SiC (space group P63mc), Si on C's site at the Si core of the Frank partial of vacancy type, 4H polytype, Burgers vector 1/4[0001], line along ⟨11-20⟩, fault plane (0001), lowest core structure found, one defect per 12.3 Å of line by HSE06 on r2SCAN geometries (remark: the same calculation in r2SCAN missed its lab check in Si; the clean core has a lower form, which was corrected for; the core shifts or is rebuilt, so it depends on the defects' spacing) -> binding energy to the dislocation (positive = attractive) at a Fermi level 0.59 eV above the VBM 4.08 eV, binding energy to the dislocation (positive = attractive) at a Fermi level 2.27 eV above the VBM 4.08 eV
Si (space group Fd3̄m, No. 227), substitutional Ir on the Si site at a perfect 60° dislocation, Burgers vector 1/2⟨110⟩, line along ⟨110⟩, glide plane (111), core structure: glide set, with a 5/7 ring and its core atoms paired along the line, one defect per 15.4 Å of line by HSE06 on r2SCAN geometries (remark: the same calculation in r2SCAN missed its lab check) -> binding energy to the dislocation (positive = attractive) at a Fermi level 0.23 eV above the VBM 0.69 eV, binding energy to the dislocation (positive = attractive) at a Fermi level 0.73 eV above the VBM 1.35 eV